Calculated properties

ordered Hf₀.₅Zr₀.₅Ta₀.₅Nb₀.₅Sn (C2, No. 5) by DFT (PBEsol) → transverse speed of sound in a polycrystal 1.985 km/s, elastic Debye temperature 243.2 K